MN15-L gives Co2RhMgC (P4/mmm) (under biaxial strain of +2.25% in the (001) plane) a density of states within about 0.2 eV of the Fermi energy of 0.639 states/eV per atom, a spin polarization near the Fermi level of -46.78 % and a maximum local spin moment of 1.615 Bohr magnetons.